At the r2SCAN with HSE06 band edges level, hydrogen in an interstitial position in lisiguangite (BiCuPtS3) (in the growth limit that most favours this defect) shows a formation energy with Fermi level in mid gap of 1.18 eV.

At the r2SCAN with HSE06 band edges level, manganese in an interstitial position in gallium arsenide (in the growth limit that most favours this defect) (remark: further charges may be stable) shows a formation energy with Fermi level at valence band top (charge +1) of 1.61 eV.